Task: estimate the r²SCAN result for TiAl3-type Pd3Tl (I4/mmm).
Answer: volumetric mass density 13.16 g/cm3, energy relative to competing phases 6 meV/atom, atomisation energy per atom 3.84 eV per atom and electronic DOS g(EF) 0.33 per eV per atom